Calculated properties

[SevenNet-l3i5 (machine-learned potential)] HfWO4 (space group Pc): minimum optical phonon frequency ω_min at the Γ point (imaginary modes negative) = 86.95 1/cm
[PET-OMAD-S+D3(BJ) (machine-learned potential)] ordered Mg0.5Cd0.5Cl2, sheet, +1% uniaxial strain in its plane, at right angles to a shortest lattice vector: minimum optical phonon frequency ω_min at the Γ point (imaginary modes negative) = 67.79 1/cm
[PBEsol] cubic perovskite CaO3Ti: minimum optical phonon frequency ω_min at the Γ point (imaginary modes negative) = -143.2 1/cm, average high-frequency dielectric constant = 6.286; vs lab value: CaO3Ti (Pnma): electronic permittivity = 6 (300 K)
[rVV10] orthorhombic Mo3PtTe8 (space group Pmm2, #25): minimum optical phonon frequency ω_min at the Γ point (imaginary modes negative) = 20.86 1/cm
[GFN1-xTB (tight binding)] h-BN (space group P6_3/mmc, #194), +0.75% biaxial strain in the (0001) plane: minimum optical phonon frequency ω_min at the Γ point (imaginary modes negative) = 18.91 1/cm
[MACE-MPA-0 (machine-learned potential)] cubic AgAlCl6Cs2 (space group Fm-3m, #225): minimum optical phonon frequency ω_min at the Γ point (imaginary modes negative) = 39.96 1/cm
[r2SCAN+D3(BJ)-ATM] trigonal ordered AlSe0.75S0.25 (space group P3m1, #156), +1% uniaxial strain along [11-20]: minimum optical phonon frequency ω_min at the Γ point (imaginary modes negative) = 20.46 1/cm, average high-frequency dielectric constant = 5.698
[PET-MAD-S 1.6 (machine-learned potential)] trigonal ordered CdS0.75Te0.25 (space group P3m1, #156), -2.4% biaxial strain in the (0001) plane: minimum optical phonon frequency ω_min at the Γ point (imaginary modes negative) = 26.04 1/cm
[LDA+SOC] AlB2-type Al2Th: minimum optical phonon frequency ω_min at the Γ point (imaginary modes negative) = 148.2 1/cm
[rev-vdW-DF2] hexagonal AsB (space group P6_3/mmc, #194), -3% biaxial strain in the (0001) plane: minimum optical phonon frequency ω_min at the Γ point (imaginary modes negative) = -60.85 1/cm
[PBEsol] ReO3-type AlF3, -1.5% uniaxial strain along [001]: minimum optical phonon frequency ω_min at the Γ point (imaginary modes negative) = 210.1 1/cm, average high-frequency dielectric constant = 1.915, n_∞ (orientational average) = 1.384, extraordinary minus ordinary refractive index = -0.004; vs lab value: unstrained AlF3 (R-3c): refractive index = 1.376
[revPBE] cubic NiSi2 (space group Fm-3m, #225), -2% uniaxial strain along [001]: minimum optical phonon frequency ω_min at the Γ point (imaginary modes negative) = 300.0 1/cm
[PBE] rock-salt HLi, +2% uniaxial strain along [111]: minimum optical phonon frequency ω_min at the Γ point (imaginary modes negative) = 568.8 1/cm, average high-frequency dielectric constant = 4.357; vs lab value: unstrained HLi (NaCl type, Fm-3m): electronic permittivity = 3.6 (infrared reflectivity oscillator fit)
[SevenNet-l3i5 (machine-learned potential)] tetragonal Cd2HgSSe2 (space group I-4m2, #119): minimum optical phonon frequency ω_min at the Γ point (imaginary modes negative) = 28.82 1/cm
[SevenNet-0 (machine-learned potential)] cubic perovskite NaO3Ta, +1% biaxial strain in the (001) plane: minimum optical phonon frequency ω_min at the Γ point (imaginary modes negative) = -102.4 1/cm
[PET-OMat-S (machine-learned potential)] hexagonal ordered Cs0.5Li0.5Se (space group P6_3/mmc, #194): minimum optical phonon frequency ω_min at the Γ point (imaginary modes negative) = -150.7 1/cm